Calculated properties

triclinic FeH10C8O12 (P-1) by r2SCAN+U+rVV10 → magnetisation 0.17 T
rhombohedral In3VO6 (R-3) by r²SCAN → magnetisation 0.19 T
tetragonal ScFe4P2 (P42/mnm) by r²SCAN → magnetisation 1.27 T, spin polarisation at Fermi level -44 %
MgCr3(SO4)6 (R3) by r²SCAN → magnetisation 0.22 T
rhombohedral NbTeSe (R3m) by r2SCAN+rVV10 → magnetisation 0.13 T, spin polarisation at Fermi level -66 %
monoclinic Ca2RuO4 (dicalcium ruthenate) (P21/c) by r²SCAN → magnetisation 0.27 T, spin polarisation at Fermi level -100 %
Heusler Pd2MnGe (Fm-3m) by r²SCAN → magnetisation 0.85 T, spin polarisation at Fermi level -6 %; vs experimental value: saturation moment per atom = 0.8 μB (L21, spontaneous magnetisation at 4.2 or 5 K)
tetragonal Sr2IrO4 (distrontium iridium tetroxide) (I4/mmm) by r²SCAN → magnetisation 0.11 T, spin polarisation at Fermi level -64 %; vs experimental value: Sr2IrO4 (K2NiF4 type): saturation moment per atom = 0.02 μB (in a saturating field, weak ferromagnetism of canted antiferromagnet, isothermal magnetisation)